First-principles data

compound & symmetry & system & functional & separation of the gallium–nitrogen neighbours most extended by the load when sheared to 17.5% strain [Å] & separation of the gallium–nitrogen neighbours most extended by the load when sheared to 21% strain [Å] & separation of the gallium–nitrogen neighbours most extended by the load when sheared to 24.5% strain [Å] & separation of the gallium–nitrogen neighbours most extended by the load when sheared to 28% strain [Å] & separation of the gallium–nitrogen neighbours most extended by the load when sheared to 31.5% strain [Å] & separation of the gallium–nitrogen neighbours most extended by the load when sheared to 35% strain [Å] \\
\hline
GaN & F-43m & in shear on (111) along [1-10], other stresses relaxed & r2SCAN & 1.969 & 1.976 & 1.984 & 1.994 & 2.005 & 2.018 \\